First-principles data

rev-vdW-DF2 on r2SCAN+rVV10 geometries run on organosilicate glass (SiCOH) with CH3/Si = 1 (Si22C22O33H66 model), reaction Si-O + HCl → Si-Cl + H-O of one molecule with one Si-O bond, single typical site: bond length 1.61 Å, Si under attack with 3 O and 1 C neighbors, departing O with 2 Si neighbors and a bond angle of 149° (remark: not checked against measurements; the glass is a bond-switching model) finished: energy of the molecular precursor state relative to the gas-phase molecule plus the empty glass = -0.49 eV
DD-RSH-CAM run on 2H-WSe2, Br_Se center (remark: not converged with the cell's size; this method missed its lab check) finished: donor level (0/+1) above Ev = 1.23 eV, donor level (0/+1) below Ec = 0.28 eV
CCSD(T)//ωB97X-D3(BJ) run on the gas-phase dissociative ionization e⁻ + RuF(CO)2 → Ru(CO)2 + F⁺ + 2 e⁻ (remark: not checked against measurements) finished: 0 K thermochemical threshold energy = 22.04 eV
PBEsol on HSE06 geometries run on beta-Si3N4, C_i center, charge -1, spin 1/2, about Cs symmetry, nucleus: N with 1 C at 1.47 Å and 1 Si at 1.90 Å, part of the defect and with the most spin finished: isotropic ¹⁴N hfcc = 17.9 MHz, ¹⁴N anisotropic hyperfine constant b (A∥ = a + 2b) = 35.9 MHz, CQ(¹⁴N) = -4.77 MHz, spin density integrated over the atom's Voronoi cell = 0.739 electrons
r2SCAN+rVV10//rev-vdW-DF2 run on the reaction SiFI2* → SiI2* + F* on Si-terminated IrSi(011) (axes b < a < c) (remark: not checked against measurements) finished: energy of reaction with all species adsorbed separately = -0.67 eV
scalar-relativistic LDA run on lithium–zirconium neutral-atom pair in isolation, head-on impact, CM-frame energies, lowest electronic state obtained (remark: not checked against measurements) finished: classical turning point at 1000 eV = 0.310 Å, classical turning point at 3000 eV = 0.1782 Å
ωB97X-D3(BJ) run on gaseous SnH3Me⁺, doublet, cation of: trihydrido(methyl)tin finished: Hirshfeld charge on Sn = 0.70 e, Hirshfeld charge on each terminal H atom bonded to the central Sn = -0.01 e, Hirshfeld charge on the CH₃ ligand = 0.32 e, Hirshfeld Nα − Nβ for the Sn atom = 0.23, Hirshfeld spin population on each terminal H atom bonded to the central Sn = 0.02, Hirshfeld-partitioned spin population of the methyl fragment = 0.72
rev-vdW-DF2//r2SCAN+rVV10 run on H adsorbed on clean Si(111)-2×2 (adatom and rest-atom structure), 1.3 atoms/nm², removal of one surface atom as SiH2(g), 1.53 nm² supercell (remark: not checked against measurements; an upper bound) finished: removal energy at the easiest site found, with any ligands taken from the surface = 5.06 eV